Task: estimate the PBE+D3(BJ) result for TiS2 (P-3m1).
Answer: DOS near E_F (about ±0.2 eV) 0.177 states/eV per atom and average Fermi velocity 3.335 10⁵ m/s

Q: What does DFT-PBE give for a (100) slab of TaW (Cmmm) (9.6 Å thick)?
A: The DOS near E_F (about ±0.2 eV) is 1.167 states/eV per atom.

Q: What does DFT-PBEsol give for a (11-20) slab of NiCuAl (P3m1) (4.0 Å thick)?
A: The DOS near E_F (about ±0.2 eV) is 0.983 states/eV per atom.

Task: estimate the DFT-r2SCAN result for the (110) surface of B2 CoAl (Pm-3m) (12.0 Å film).
Answer: DOS near E_F (about ±0.2 eV) 0.459 states/eV per atom

Task: estimate the DFT-PBEsol result for a (010) slab of MoGeSi (Cmmm) (12.1 Å thick).
Answer: DOS near E_F (about ±0.2 eV) 0.410 states/eV per atom

Q: What does DFT-PBE give for the (001) surface of NiSi (Pmmn) (18.7 Å film)?
A: The DOS near E_F (about ±0.2 eV) is 0.359 states/eV per atom.

Task: estimate the DFT-PBEsol result for a (0001) surface slab of Co (cobalt metal) (≈12 Å thick, Co → Ru substitution at the outermost Co sites).
Answer: DOS near E_F (about ±0.2 eV) 1.155 states/eV per atom, electron spin polarization in an energy window around E_F -19.62 % and maximum spin magnetic moment on a single atom 1.660 μ_B

Q: What does DFT-PBEsol give for a (100) slab of TiCd (P4/nmm) (5.7 Å thick)?
A: The DOS near E_F (about ±0.2 eV) is 1.222 states/eV per atom.

Q: What does DFT-r2SCAN give for a (100) slab of RuNiAl3 (I4mm) (7.6 Å thick)?
A: The DOS near E_F (about ±0.2 eV) is 0.438 states/eV per atom.

Q: What does DFT-PBEsol give for anti-ThCr2Si2-type Gd2BiO2 (remark: doubtful)?
A: The DOS near E_F (about ±0.2 eV) is 0.138 states/eV per atom and the electron spin polarization in an energy window around E_F is -10.22 %.

Task: estimate the DFT-PBEsol result for a (001) slab of CaBi2 (Cmcm) (9.0 Å thick).
Answer: DOS near E_F (about ±0.2 eV) 0.434 states/eV per atom

Q: What does DFT-PBE give for Zr2CN (C2/m)?
A: The DOS near E_F (about ±0.2 eV) is 0.264 states/eV per atom.

Task: estimate the PW91 result for a (100) slab of BaRh2AsP (I4mm) (4.0 Å thick).
Answer: DOS near E_F (about ±0.2 eV) 1.050 states/eV per atom

Q: What does DFT-PBE give for the (010) surface of NbWMo2 (Cmm2) (6.8 Å film)?
A: The DOS near E_F (about ±0.2 eV) is 1.016 states/eV per atom.

Task: estimate the DFT-PBE result for a (110) surface slab of RuNiSi2 (≈8 Å thick, Ru → Ir substitution at the outermost Ru sites).
Answer: DOS near E_F (about ±0.2 eV) 0.482 states/eV per atom

Q: What does DFT-PBEsol give for the (110) surface of AgCuNiSn (F-43m) (8.7 Å film) (remark: doubtful)?
A: The DOS near E_F (about ±0.2 eV) is 0.481 states/eV per atom.